Computed values

CdHg₄Se₃Te₂ (#44), ε_biax = +1.6% in the (001) plane
functional: PBEsol
strain energy E_s: 1.786 meV atom⁻¹
average of the two in-plane principal stresses (tension taken as positive): 0.585 GPa

Ca₂GdO₃ (#164)
functional: PBEsol+SOC
remark: not the ground state
density of electronic states g(E) within roughly 0.2 eV on either side of the Fermi level: 0.351 states/eV per atom
maximum site-projected spin moment: 6.663 Bohr magnetons
maximum on-site orbital magnetic moment (absolute value): 0.138 Bohr magnetons

MgPt₆Ag (#225)
functional: LDA
G_Hill: 77.12 GPa
Young's modulus (Voigt–Reuss–Hill average): 209.3 GPa
C11: 310.3 GPa
C12: 210.3 GPa
C44: 103.1 GPa
Hill-averaged Poisson ratio: 0.357

HfZrNiS₄ (#8), ε_biax = -1% in the (001) plane
functional: r²SCAN
min. optical phonon freq. at Γ (imag. as negative): 94.56 cm^-1

TiZr₂N (#71)
functional: LAK
remark: doubtful: it includes the strain energy of another functional's geometry
formation energy from the elements: -0.98 eV/atom

Au2ZnSnSeTe3 (Cm)
functional: PBEsol
remark: without LO-TO splitting
ω_max(Γ): 191 cm^-1

NaRuF₆ (#148)
functional: PBEsol
remark: doubtful: it relaxed to a cell whose proportions differ from the given one's by over 8%
C33: 15.04 GPa
C44: 9.32 GPa
maximum site-projected spin moment: 1.722 Bohr magnetons
Hill-averaged Poisson ratio: 0.044
longitudinal wave speed c_L in a polycrystal: 2.019 km s⁻¹
shear sound speed (polycrystalline): 1.394 km s⁻¹

half-Heusler TiIrAs
functional: LDA
theoretical E_g: 0.86 eV